Simulation summary

rev-vdW-DF2 run on subsurface interstitial N under the Si-terminated tetragonal MoSi2(112) surface, the most weakly bound atom of an adsorbed layer of 4.8 N atoms/nm² (4 per cell), with the others left on the surface, most stable site 2.15 to 4.3 Å deep finished: maximum host-atom displacement induced by all N atoms in the cell = 0.37 Å, total strain energy of the substrate in the simulation cell, arising from all its N atoms = 2.09 eV
HSE06 on r2SCAN geometries run on amorphous InGaZnO₄ (a-InGaZnO₄), H atom (of a hydroxyl; nearest O at 0.987 and 1.95 Å; its O has Zn at 2.03 Å (which has 3 O), In at 2.26 Å (5 O), In at 2.27 Å (6 O)) at an O vacancy holding two H (charge +2; as one H on metal and a hydroxyl; the missing O was bonded to 3 In and 1 Zn; nearest metals In at 1.8 Å, Zn at 2.0 Å, In at 2.4 Å, In at 2.6 Å and Ga at 3.5 Å) (remark: such values missed their lab check, which had only other elements; a learned potential made the glass; includes a lasting rearrangement of the glass) finished: C_Q(²H) = 0.236 MHz, asymmetry parameter η of the electric field gradient tensor = 0.01
HISS run on monoclinic HfO2 in P21/c, C on O's site next to interstitial H, on the O site with 3 Hf neighbours at a mean 2.08 Å, net spin 0 μB at charge +3 and 1 μB at charge +2, in a metastable form at charge +3 (remark: it has rearranged away from the named sites; one charge is never the lowest (negative U); the host also self-traps holes; such values missed their lab check) finished: vertical emission energy for radiative capture of a hole by the defect in charge state +2 = 0.58 eV
r2SCAN+rVV10 run on β-Si₃N₄(0001) with F and NH coverages of 6.0 and 6.0 nm⁻², respectively, ligand transfer F* + HCl → Cl* + HF, which hands Cl to a top Si atom (originally bonded to 3 N and 1 F), in-plane supercell area: 1.50 nm2 finished: product-state length of the new Cl-Si bond = 2.07 Å
HSE06 + Boltzmann transport with a constant mean free path run on Rh₃LaSi₂ in Imma, no. 74, r2SCAN-relaxed structure, c < a < b (remark: not checked against measurements) finished: transverse orbital magnetoresistance ratio averaged over three axes for field times mean free path of 100 T nm = 1.6 %, transverse orbital magnetoresistance ratio averaged over three axes for field times mean free path of 1000 T nm = 72 %, longitudinal orbital MR ratio [ρ(B) − ρ(0)]/ρ(0) at Bℓ = 100 T nm, three-axis mean = 0.50 %, longitudinal orbital MR ratio [ρ(B) − ρ(0)]/ρ(0) at Bℓ = 1000 T nm, three-axis mean = 11 %
r2SCAN+rVV10 run on non-crystalline SiO₂ of normal mass density from a bond-switching simulation, one N2 molecule, TS geometry at one supercell's bottleneck, ringed by 8 Si and 8 O atoms and centred 2.03 Å from the nearest atom of the empty host, with a closest N–O contact of 2.52 Å (remark: the glass is a bond-switching model; the top is approximate, as no saddle converged) finished: Bader charge q_mol of the molecule = -0.02 e, separation of the bonded atoms in the molecule = 1.112 Å, maximum host-atom displacement = 0.54 Å, deformation energy of the glass = 0.53 eV
r2SCAN+rVV10 run on T-phase (P42/nmc) Hf₀.₅Zr₀.₅O₂ (001) film with 6 layers of metal ions and vacuum on both sides, indices based on a 3.6 × 3.6 × 5.2 Å unit cell, layered Hf/Zr ordering, 1 adsorbed NH₃ per face, 26 Å² surface cell (remark: not checked against measurements; the film left that phase as it relaxed, and what it became depends on the search) finished: average bond length of surface NH₃ bonded to 1 metal atom = 2.38 Å, net Bader charge averaged over surface NH₃ units each bonded to 1 metal ion = 0.05 e, average surface M–O_2c bond length = 2.04 Å, mean QTAIM charge of surface O with 2 nearest-neighbour cations = -1.30 e, average surface M–O_3c bond length = 2.06 Å, mean QTAIM charge of surface O with 3 nearest-neighbour cations = -1.30 e
PBEsol ΔSCF on r2SCAN geometries run on Mo(110)/m-HfO₂(010)/Mo(110) stack with 5.6 extra O atoms per nm², O atom (bonded to 2 Hf at 2.01 to 2.16 Å and 1 Mo at 2.14 Å; 2.1 Å into the monoclinic HfO2(010) from the electrode's outer plane) in a stack (remark: atoms' shifts narrowly missed their lab check; one small model of the interface; the shift's zero is unsure by a few tenths of an eV) finished: ΔEB(O 1s) relative to the m-HfO₂(010) average taken 3–5.5 Å from the metal electrode = -0.94 eV, initial-state O 1s CLS vs. the mean line in m-HfO₂(010) 3–5.5 Å from the metal = -0.46 eV, O 1s final-state shift in BE vs. the average 3–5.5 Å from the metal in m-HfO₂(010) = -0.48 eV
optB88-vdW//rev-vdW-DF2 run on F adatom layer on the (0001) face of ruthenium, periodic surface cell of 1.02 square nanometres finished: mean energy of formation per adsorbate from F₂(g) at 15.7 per nm² = -2.70 eV, mean energy of formation per adsorbate from F₂(g) at 19.6 per nm² = -2.22 eV
HSE06 on r2SCAN geometries run on amorphous InGaO_x (In/Ga = 3/1), O atom (bonded to 2 In and 1 Ga; to 3 In and 1 Ga without the defect; 2.84 Å from the defect) at an O vacancy holding one H (charge -1; as H on metal; the missing O was bonded to 2 In and 1 Ga; nearest metals In at 2.0 Å, In at 2.0 Å, In at 3.4 Å, In at 3.4 Å and In at 3.5 Å) (remark: such values missed their lab check; a learned potential made the glass; metals trap two of the electrons, and in HSE06 such forms are almost never as stable as charge +1) finished: ¹⁷O NMR quadrupolar coupling parameter C_Q = 4.85 MHz
HSE06 on r2SCAN+rVV10 geometries run on wurtzite-type Al₀.₇₅Sc₀.₂₅N with lanthanum substituted on 8.33% of the cation sites, (0001)-oriented film at -1% biaxial strain, single Al₃₂Sc₁₂La₄N₄₈ special quasirandom structure, lowest unconstrained polarization-switching path found for 48 formula units finished: calculated energy gap (at the transition state) = 3.79 eV
detailed balance with unit sticking on optB88-vdW//rev-vdW-DF2 run on CO₂ on Ni/Si-terminated NiSi(111) (remark: the same calculation in rev-vdW-DF2 missed its lab check on binding energies) finished: log10(k_des/s⁻¹) at 200 °C = 6.4, log10(k_des/s⁻¹) at 300 °C = 8.1, log10(k_des/s⁻¹) at 400 °C = 9.2